When CoC14N2H18O5 (space group Pm, No. 6) is calculated with r2SCAN+rVV10, the length of lattice vector a is 6.110 Å, the b lattice parameter is 7.057 Å, the lattice parameter c is 10.54 Å and the β (conventional cell) is 95.66 °. We ran HSE06 on the neutral point defect Nb_Ta in ordered TiTa0.5Nb0.5C2 (space group Pmmm, No. 47) (32-atom supercell, referenced to the pure elements) (remark: doubtful: it includes the strain energy of another functional's geometry) and found that its formation energy E_f is 0.24 eV.